compound & symmetry & system & theory & remark & zero phonon line (electron capture at charge 0) [eV] & relaxation energy (electron capture at charge 0) [eV] & mean phonon energy (electron capture at charge 0) [meV] & lower bound on the Huang Rhys factor (electron capture at charge 0) & classical barrier to nonradiative capture (electron capture at charge 0) [eV] & emission width at 300 K (electron capture at charge 0) [eV] \\
\hline
alpha-Si$_{3}$N$_{4}$ & #159 & Si-site Ga, 6c Wyckoff site, 4 N neighbors, mean distance 1.73 Å & r2SCAN with HSE06 band edges + a polaron self-interaction correction & this method missed its lab check on levels & 4.99 & 0.74 & 89 & 8.3 & 6.09 & 0.62 \\